Simulation summary

Task: estimate the DFT (PBEsol) result for In substituting for Hg in Cd2HgZnS4 (space group Pm) (1 in 4).
Answer: substitution energy -0.10 eV

Q: What does DFT (r2SCAN) give for Ti at the Y position (Ti_Y) in YCoSi (space group P4/nmm) (1-in-8 replacement)?
A: The substitution energy is 0.61 eV.

Q: What does DFT-LDA give for P at the N position (P_N) (site 1 of 2) in Zr₃CN₂ (space group P6̄m2) (1-in-12 replacement) (remark: doubtful: it includes the strain energy of another functional's geometry)?
A: The substitution energy is 3.52 eV.

Q: What does DFT (r2SCAN) give for Ti at the Sc position (Ti_Sc) (10-fold site) in Sc₃FeSi₃ (space group C2/m) (1-in-18 replacement)?
A: The substitution energy is 0.37 eV.

Task: estimate the SevenNet-0 (machine-learned potential) result for Ti at the Ge position (Ti_Ge) in Hf₃Ge₂ (space group P4/mbm) (1-in-12 replacement).
Answer: substitution energy 2.25 eV

Q: What does PET-MAD-S 1.6 (machine-learned potential) give for P at the S position (P_S) in kesterite-type Cu₂ZnSnS₄ (1-in-16 replacement)?
A: The substitution energy is 1.22 eV.

Q: What does DFT (PBEsol) give for Ag at the Rh position (Ag_Rh) in Sc₄RhNi₂Zn (space group R3̄m) (1-in-4 replacement)?
A: The substitution energy is 1.65 eV.

Task: estimate the DFT (PBEsol) result for Li substituting for Cu in Ti5Cu (space group Cmmm) (1 in 6).
Answer: substitution energy 1.18 eV